rhombohedral CsRb₆GdO₅ (R3) by GGA-PBE → density 3.96 g/cm³, energy above competing phases 26 meV/atom, cohesive energy 3.31 eV/atom
tetragonal Gd₂MgGa₂ (P4/mbm) by r²SCAN → net magnetic moment 0.00 μB/atom
tetragonal K₂CaSiO₄ (I4̄) by r²SCAN → calculated least direct gap 4.34 eV
tetragonal GdRh₂GeSi (P4/mmm) by r²SCAN → formation energy -1.06 eV/atom
orthorhombic lithium manganese(III,IV) oxide (Imma), start: r²SCAN by DFT (r2SCAN) → band gap of the r2SCAN run from which G0W0 starts 0.28 eV
W2ReB2 (P4/mbm), no spin by r²SCAN → formation energy -0.25 eV/atom
rhombohedral ZrV₂H₅ (R3) by r²SCAN → net magnetic moment 0.00 μB/atom
LuV2Ga4 (I4/mmm) by r²SCAN → largest atomic moment 1.64 μB, magnetisation 0.00 T, size of the spin polarisation at Fermi level 0.0 %, lead of parallel spins over the best other order -126.5 meV per magnetic atom
trigonal Tl₄MnS₃ (P3m1) by r²SCAN → formation energy -0.53 eV/atom
trigonal NaAg₅I₆ (P3m1) by HSE06+D3 → formation energy -0.42 eV/atom
WRu3Ga2 (C2/m) by r²SCAN → density 12.41 g/cm³, energy above competing phases -11 meV/atom, cohesive energy 5.73 eV/atom, states at Fermi level 0.064 per eV per atom
cubic Lu₂MgO₄ (Fd3̄m) by GGA-PBE → formation energy -3.17 eV/atom